{"compound": "C12H16CdN2O8", "space_group": "C2/m", "method": "HSE06+D3(BJ)", "computed E_g^dir [eV]": 5.073}
{"compound": "Nd3FeSn", "space_group": "Pm-3m", "method": "PET-OMat-S (machine-learned potential)", "compression modulus [GPa]": 44}